Computed values

We ran r2SCAN shifted to the HSE06 gap on KCeVO5 (C2/c) and found that its refractive index nearly perpendicular to (100) at a wavelength of 589 nm is 1.91, its refractive index along the b axis at 589 nm is 1.98 and its index of refraction at 589 nm for light polarized 8° from the c-axis is 2.09.
We ran r2SCAN+rVV10 on C26H20MnN10O4S2 (P-1) and found that its magnetisation μ0M is 0.088 T.